Computed values

H_i near the amorphous SiO<sub>2</sub>/amorphous InGaZnO<sub>4</sub> interface, model 2, host a-SiO<sub>2</sub>, depth from interface 2: 5.0 Å, bonded neighbors: 1 O at q = +1, 1 Si at q = -1 by HISS (remark: one site in one model; one charge is only metastable; the same calculation in HSE06 missed its lab check) => (+1/0) charge transition level above the VBM of amorphous InGaZnO<sub>4</sub> 5.73 eV, (+1/-1) charge transition level above the VBM of amorphous InGaZnO<sub>4</sub> 4.08 eV
Ba4Sn3O10 (I4/mmm) by DD-PBE0 on r2SCAN+rVV10 geometries => theoretical band-gap energy 3.6 eV
gas-phase dissociative ionization e⁻ + RuCp(allyl) → RuCp + allyl⁺ + 2 e⁻ by B2GP-PLYP-D3(BJ)//ωB97X-D3(BJ) (remark: not checked against measurements) => reaction threshold energy from thermochemistry at 0 K 12.07 eV
clean surface of InGaZnO<sub>4</sub> in the amorphous phase, surface O atom (bonded to Ga, and to Ta of the adsorbate; 0.2 Å below the adsorbate-free surface's top heavy atom) beside intact adsorbed TaCl5, adsorbate coverage of 0.86 per nm² by r2SCAN on r2SCAN+rVV10 geometries (remark: one small patch, and a learned potential made the glass; partly dissociated, with a bond stretched by over 18%; a bond of the surface opens) => Bader charge on O in the ground state -1.12 e, QTAIM charge of O in the presence of the core hole, including the hole's charge -0.70 e
gaseous Te(CF3)⁺, triplet, cation of: (trifluoromethyl)tellurium by B2GP-PLYP-D3(BJ)//ωB97X-D3(BJ) (remark: the singlet is spin-contaminated, so the true gap is probably about twice this) => ΔE<sub>elec</sub>(singlet − triplet) 0.40 eV
C (Fd-3m), interstitial Cu by DFT (r2SCAN) => distance between Cu and its nearest neighbor C in the 0 charge state 1.66 Å, distance between Cu and its nearest neighbor C in the -2 charge state 1.71 Å
an isolated pair of neutral Kr and Pt atoms, lowest electronic state found, spin-unrestricted by scalar-relativistic PBE0 (remark: unlike r2SCAN's) => net number of unpaired spins at a separation of 2.6 Å 0.00
A15 Nb<sub>3</sub>Pt (Pm-3n), cell and coordinates from the r²SCAN meta-GGA by r2SCAN + spin-orbit coupling + Boltzmann transport with a constant mean free path (remark: not checked against measurements; the lattice has imaginary phonons at 295 K in one or more functionals) => orbital contribution to the transverse MR ratio (3-axis avg., B·λ = 100 T·nm) 2.9 %, orbital contribution to the transverse MR ratio (3-axis avg., B·λ = 1000 T·nm) 83 %, longitudinal orbital MR ratio [ρ(B) − ρ(0)]/ρ(0) at Bℓ = 100 T nm, three-axis mean 1.0 %, longitudinal orbital MR ratio [ρ(B) − ρ(0)]/ρ(0) at Bℓ = 1000 T nm, three-axis mean 17 %
OH-terminated α-cristobalite SiO<sub>2</sub>(101) with 4.9 OH nm⁻² as single silanols, reaction O-H* + SiH2I2 → O-SiHI2* + H2 (first ligand exchange), 1.63 nm² surface cell by rev-vdW-DF2//r2SCAN+rVV10 (remark: not checked against measurements) => E(pre-reaction complex) − E(surface) − E(gas-phase reactant) -0.50 eV, ΔE<sub>rxn</sub> (separated reactants → separated products) -1.20 eV, relative energy of the adsorbed product state before desorption (separated reactants = 0) -1.26 eV, energy cost of releasing the product molecule from the surface into the gas phase 0.06 eV
amorphous 1:4:1 indium-gallium-zinc oxide, O atom (bonded to 4 Ga; 2.32 Å from the defect) at interstitial H (charge -1; as a hydroxyl; nearest metals Ga at 2.4 Å, Ga at 2.4 Å, Ga at 2.4 Å, Ga at 2.5 Å and Ga at 2.8 Å) by LAK on r2SCAN geometries (remark: such values missed their lab check; a learned potential made the glass; it may ionize in a larger cell; metals trap two of the electrons, and in HSE06 such forms are almost never as stable as charge +1) => C_Q (e²qQ/h) of ¹⁷O 3.56 MHz
H on O's site in a stack of amorphous SiO2 between TaN(001) electrodes with 4.0 more O per nm², 2.6 Å from the electrode's outer plane at interface 1, at a site bonded to 1 Si + 1 Ta, 8.0×10¹³ per cm² by DFT (PBEsol) (remark: one site in one model; not checked against measurements) => E^f at E<sub>F</sub> of the metal electrode, vs. H<sub>2</sub> and O<sub>2</sub> molecules 4.52 eV
monoclinic Ga<sub>2</sub>O<sub>3</sub>, In<sub>Ga</sub>, charge-neutral, on the Ga(oct) sublattice by DFT (r2SCAN) => distance of the indium atom from its nominal lattice position 0.04 Å
monoclinic (P21/c) Hf0.5Zr0.5O2 with La on 6.25% of the cation sites and Ta on 6.25% of the cation sites, clamped to the polar phase's (001) plane at 0% biaxial strain, in its own lowest orientation, one quasi-random Hf14Zr14La2Ta2O64 cell by DFT (LDA) (remark: not checked against measurements) => pseudocubic lattice parameter, shortest axis 5.035 Å, second-longest pseudocubic lattice parameter 5.216 Å, long-axis lattice parameter of the pseudocubic cell 5.239 Å
Si (Fd-3m), interstitial Al at the Lomer edge dislocation, Burgers vector 1/2⟨110⟩, line along ⟨110⟩, glide plane (001), core structure: 5/7 ring, one defect per 15.4 Å of line by HSE06 on r2SCAN geometries (remark: not checked against measurements; the crystal between the cell's cores is strongly sheared) => lowest-formation-energy charge state in the dislocation core, E<sub>F</sub> at midgap -1 e, most stable charge state in the bulk with the Fermi level at mid-gap 1 e, charge transition level ε(+1/-1) at the dislocation core, relative to the bulk VBM 0.48 eV, charge transition level ε(+2/+1) in the bulk, relative to the VBM 0.22 eV
free-standing (101) slab of polar orthorhombic (Pca21) Hf<sub>0.5</sub>Zr<sub>0.5</sub>O<sub>2</sub> with 12 cation layers, polar c axis, layer-by-layer Hf/Zr ordering, OH⁻ and H⁺ adsorbed on the positive and negative faces respectively, each at 1 per 37 Å² by PBEsol on r2SCAN+rVV10 geometries (remark: not checked against measurements) => surface formation energy (mean of both faces, relative to the crystal and free H2O at 0 K) 1.2 J/m^2, ΔE vs. bulk m-phase (P21/c) and free H<sub>2</sub>O at 0 K 283.8 meV per cation, energy of the parent bulk crystal relative to the bulk monoclinic (P21/c) phase 55.2 meV per cation, H<sub>2</sub>O uptake energy of the bare film, normalised to the number of charge pairs placed on its faces (negative if favourable) -3.454 eV
Rh(acac)(cod) adsorbed on Rh(111) precovered with 0.6 acac per nm², 1.57 nm² cell, acac: acetylacetonate, cod: 1,5-cyclooctadiene by rev-vdW-DF2 (remark: this method missed its lab check on clean surfaces) => adsorbate binding energy (negative = attractive) -2.65 eV, change in adsorption energy relative to the clean surface (positive = weaker binding) 0.03 eV
substitutional As on Si sites at the WSi<sub>2</sub>(110)/TiN(111) interface (tetragonal WSi<sub>2</sub>, N-terminated TiN), solute coverage 1 atom per 0.71 nm², 4:9 coincidence cell, 0.2° rotation, TiN strained 1.2% and 0.4% by RPBE (remark: the same calculation in r2SCAN missed its lab check; an idealized interface, with no sites tried inside the TiN) => change in ideal work of separation per segregant atom, Rice-Wang thermodynamic model, segregant on the WSi<sub>2</sub> fracture surface (negative if embrittling) -1.44 eV
the Σ77 (8-23)[11-2] symmetric tilt grain boundary in CsCl-type NiAl by DFT (r2SCAN) (remark: not checked against measurements) => separation energy 3.71 J/m^2
amorphous In-Ga-Zn oxide (In:Ga:Zn = 3:1:1), O atom (bonded to 4 In at 2.14 to 2.31 Å), defect-free, quenched sample 2 by LAK on r2SCAN geometries (remark: such values missed their lab check; a learned potential made the glass) => C_Q (e²qQ/h) of ¹⁷O 1.51 MHz
Ir (Fm-3m), Fe on Ir's site at the coherent twin boundary on (111) by DFT (r2SCAN) => magnetic moment of Fe at the site nearest the fault plane 3.17 μ_B, local magnetic moment on Fe in the bulk-like region away from the fault 3.16 μ_B
bare Ru(0001), dicarbonyl(cyclopentadienyl)cobalt adsorbed on a full inhibitor layer of aniline (bound by aniline → C6H6N* + ½ H2; 1.9 per nm²), 1.57 nm² cell, gas at 10 Pa by transition-state theory on optB88-vdW//r2SCAN+rVV10 (remark: not checked against measurements; with estimated vibrations) => base-10 logarithm of the equilibrium fractional coverage of the intact adsorbate at 250 °C, without reactions 0.0
single Rh atom on free-standing 1L 1H-MoS<sub>2</sub> with one S vacancy in the upper face at ε = +2% (biaxial tension) by r2SCAN+rVV10 (remark: not checked against measurements) => E<sub>b</sub>(top→bottom) through the sheet, referenced to the landing site 3.58 eV, activation energy for passing through the sheet from below, starting from the landing site 1.86 eV
beta-Si<sub>3</sub>N<sub>4</sub> (P6<sub>3</sub>/m), Nb<sub>Si</sub>, most favourable atomic arrangement for each defect charge by hybrid DFT (HSE06) (remark: not checked against measurements) => lowest eigenvalue of the elastic dipole tensor in charge state +1, with the Fermi level at the VBM (positive for lattice expansion) 10.1 eV, P<sub>2</sub> (principal elastic dipole components ordered P<sub>1</sub> ≤ P<sub>2</sub> ≤ P<sub>3</sub>, positive = expansive), q = +1, E<sub>F</sub> = E<sub>VBM</sub> 15.5 eV, highest elastic dipole principal value for the defect with charge +1, Fermi level at the top of the valence band (expansion positive) 17.8 eV
bare α-Al2O3(0001), surface Al atom (bonded to 5 O; 1.5 Å below the adsorbate-free surface's top heavy atom) beside intact adsorbed WF6, coverage 0.73 per nm² by r2SCAN on r2SCAN+rVV10 geometries (remark: partly dissociated, with a bond stretched by over 18%; at best metastable, as a reacted form is lower; a bond of the surface opens) => Bader charge on Al in the ground state 2.50 e, QTAIM charge of Al in the presence of the core hole, including the hole's charge 2.96 e